First-principles data

[transition-state theory on ωB97M-V//r²SCAN+rVV10] amorphous SiO2 with 4.1 OH per nm², methanethiol adsorbed, 1.45 nm² cell, gas at 10 Pa (remark: not checked against measurements; one patch of a glass that a learned potential made; the slab has a lower form): log₁₀ of the equilibrium fractional surface coverage of the undissociated molecule at 250 °C, reactions excluded = -5.9